Calculated properties

1. amorphous SiO2 structure of typical density obtained via bond-switching moves, one H2O molecule, energetically preferred site in one glass model, centered 2.11 Å from the nearest atom of the unperturbed network, closest approach H–O at 1.83 Å, guest at rest: r2SCAN+rVV10 (remark: the glass is a bond-switching model) largest harmonic wavenumber of the guest species with the host immobilized 3680 cm^-1, 2nd highest harmonic eigenfrequency of the guest with the glass immobilised 3420 cm^-1, 3rd highest harmonic vibrational wavenumber of the guest in the rigid glass 1590 cm^-1, 4th highest guest harmonic frequency in the frozen-host approximation 890 cm^-1, 5th highest guest harmonic frequency in the frozen-host approximation 640 cm^-1, 6th highest guest harmonic frequency in the frozen-host approximation 560 cm^-1
2. the reaction Ru(C2H5)Cp(CO)2* → Ru(cyclo[CCHCHCHCH])(C2H5)(CO)2* + H* on Ru(0001) precovered with 10.1 H per nm², 1.59 nm² cell: r2SCAN+rVV10//rev-vdW-DF2 (remark: the same calculation in rev-vdW-DF2 missed its lab check on clean surfaces' barriers; the search may have missed a lower arrangement of the layer) reaction barrier measured from the adsorbed reactant 0.38 eV, transition-state level on the energy profile, with the gas-phase reactant as zero -2.53 eV, change in transition-state energy from the clean surface, with both energies relative to the gas 0.63 eV
3. decomposition of adsorbed Al(Me-amd)(CH3)2 to surface-bound Al(Me-amd)(CH3) and CH3 fragments over Al/Ni-terminated NiAl(110), Me-amd: N,N'-dimethylacetamidinate: harmonic transition-state theory on RPBE//rev-vdW-DF2 (remark: the reactant is unbound in this method, so this means little) log10 of the rate constant of the forward reaction in s⁻¹ at 200 °C 11.3, log10 of the rate constant of the forward reaction in s⁻¹ at 300 °C 11.6, log10 of the rate constant of the forward reaction in s⁻¹ at 400 °C 11.9
4. the reaction CH3CH2C* → CH3CHC* + H* on Ir(111): optB88-vdW//rev-vdW-DF2 (remark: not checked against measurements) surface reaction energy ΔE, each adsorbate in its own cell 0.14 eV
5. slab model of the tetragonal Hf0.5Zr0.5O2 (110) surface (P42/nmc, free-standing, 6 cation layers), hkl for a 3.6 × 3.6 × 5.2 Å cell, Hf/Zr planes alternating, 2 × (O → NH) per face per 26 Å²: r2SCAN+rVV10 (remark: not checked against measurements; it may have no barrier to the lower form; only metastable) percent change in the distance between cation planes 1 and 2 with respect to the bulk (counting inward from each surface and averaging the two) -4.2 %, percent change in the distance between cation planes 2 and 3 with respect to the bulk (counting inward from each surface and averaging the two) 1.2 %, percent change in the distance between cation planes 3 and 4 with respect to the bulk (counting inward from each surface and averaging the two) 0.5 %
6. SiO2/4H-SiC (polar faces), Si atom (bonded to 1 O at 1.61 Å, 2 C at 1.86 to 1.88 Å and 1 Si at 2.17 Å; bonded to the added Si; 0.6 Å into the 4H-SiC from the interface at the Si face (0001) of 4H-SiC) at Si on C's site (charge 0; 1.1 Å into the 4H-SiC from the interface at the Si face (0001) of 4H-SiC) in a stack: r2SCAN ΔSCF on HSE06 geometries (remark: atoms' shifts narrowly missed their lab check; one small model of the interface; the frozen core made Si's shifts 12% too large in test molecules) Si 2p core-level shift relative to the same atom in the defect-free structure -0.75 eV
7. the gas-phase dissociative electron attachment e⁻ + SiHClI → SiHCl + I⁻: ωB97M-V//ωB97X-D3(BJ) (remark: not checked against measurements) 0 K thermochemical threshold energy -1.22 eV
8. CH3C(CH)O on Al/Rh-terminated RhAl(110): rev-vdW-DF2 smallest bond length between C of the adsorbate and Rh of the surface 2.12 Å, smallest bond length between C of the adsorbate and Al of the surface 2.18 Å, smallest bond length between O of the adsorbate and Al of the surface 1.85 Å, smallest bond length between O of the adsorbate and Rh of the surface 2.38 Å, C-H bond length of the adsorbed species 1.10 Å, longest C–C bond in the adsorbed species 1.50 Å